SSe$_{3}$ [Im-3m] by rev-vdW-DF2 => bulk elastic modulus 76 GPa
Cd$_{4}$O$_{2}$S$_{2}$SbY [P4/mmm] by MACE-MPA-0 (machine-learned potential) => bulk elastic modulus 58 GPa